According to r2SCAN+D3(BJ), GaAl₄Sb₅ (R3m) (remark: doubtful) has a static permittivity of 12.
At the PBE level, RuBC (P6̄m2) (remark: not the ground state; doubtful) shows a net moment of 0.3 μB per atom.
According to PET-MAD-S 1.6 (machine-learned potential), Ba2CaAs2 (Cmc21) (+2.4% biaxial strain in the (001) plane) has an energy relative to the unstrained cell of 7.514 meV/atom and a mean in-plane stress, positive in tension of 1.292 GPa.
At the PBEsol level, AgCu₂Sn (Amm2) (biaxial ε_∥ = +0.75%, (100) plane) shows a volume of 15 Å³ per atom.
According to r2SCAN, an ultrathin sheet of WS₂ (uniaxial ε = +0.5% along the shortest lattice translation) has an energy relative to the unstrained cell of 0.296 meV/atom and a uniaxial stress, positive in tension of 0.725 N/m.
According to PBE+D3(BJ), ZrSnS2Se2 (Cm) (-2.4% biaxial strain in the (100) plane) has a density of states within about 0.2 eV of the Fermi level of 0.159 states/eV per atom, an energy relative to the unstrained cell of 10.27 meV/atom and a mean in-plane stress, positive in tension of -2.935 GPa.
According to HSE06, SiSn (Fmmm) has a calculated band gap of 0.0 eV.
At the MACE-MPA-0 (machine-learned potential) level, GaYBN3 (P3m1) (remark: without LO-TO splitting) shows a top optical phonon of 973 cm⁻¹.